Crystal; Symmetry; Theory; Calculated direct gap E_g^dir [eV]
InAsO4·H2O; P-1; DFT-HSE06; 4.45
CaBiO2Cl; R-3m; DFT-HSE06; 3.28